Simulation summary

With HSE06, we obtain for PaLa6O12 in R-3 a largest magnitude of the magnetisation integrated over one O-centred atomic sphere of 0.35 μ_B.
Calculations on CoAg3F7 in P1 with HSE06 yield a largest magnitude of the magnetisation integrated over one Co-centred atomic sphere of 3.15 μ_B, a largest magnitude of the magnetisation integrated over one Ag-centred atomic sphere of 0.61 μ_B and a largest magnitude of the magnetisation integrated over one F-centred atomic sphere of 0.14 μ_B.
With HSE06, we obtain for ZnYF6 in Fm-3m a largest magnitude of the magnetisation integrated over one Zn-centred atomic sphere of 0.36 μ_B and a largest magnitude of the magnetisation integrated over one F-centred atomic sphere of 0.11 μ_B.
With HSE06, we obtain for KNa2HgF8 in P2/m a largest magnitude of the magnetisation integrated over one Hg-centred atomic sphere of 0.60 μ_B and a largest magnitude of the magnetisation integrated over one F-centred atomic sphere of 0.48 μ_B.